Computed values

Within HSEsol, RhBi5Ag18Se18 (P1, triclinic) is found to have a formation energy of -0.2 eV atom⁻¹.